Within DFT-PBEsol, Hg(Al) in AlFeLa2O6 [R-3] (1 out of 4) (remark: doubtful) is found to have a calculated gap between filled and empty levels of 0.000 eV.